compound, symmetry, system, theory, remark, calculated bandgap energy [eV], experiment
CdₓV₁₋ₓS (x = 0.625), "P6₃mc, No. 186", configurationally random alloy, HSE06, -, 0.97, -
Ca₄Rh₃H₁₂, "Im-3m, No. 229", -, r2SCAN, -, 0.00, -
Mg0.867Pt0.133S, Fm-3m, random alloy, HSE06, -, 1.77, -
V0.125Sn0.875O2, Cmmm, random alloy, HSE06, "The cell didn't keep the structure that is given, since the atoms of one kind of site moved 0.13 Å together, so its values are those of a distorted form", 2.80, -
InₓAl₁₋ₓN (x = 0.5), "P6₃mc, No. 186", configurationally random alloy, HSE06, -, 2.46, "In0.5Al0.5N (alloy, wurtzite, P63mc): optical gap = 2.56 eV (film, sputtered on sapphire, degenerate n-type 10^20-10^21 cm-3, Burstein-Moss shifted)"
Ti₂CS, "P6₃/mmc, No. 194", -, r2SCAN, -, 0.00, "band gap = 0 eV (MAX phase, a metal, no gap)"
(VₓIn₁₋ₓ)₂O₃ (x = 0.375), "C2/c, No. 15", configurationally random alloy, HSE06, -, 2.19, -
Al3BC3, R-3m, random alloy, HSE06, "The cell didn't keep the structure that is given, since its atoms lie 0.30 Å (rms) from their sites, so its values are those of a distorted form", 1.99, -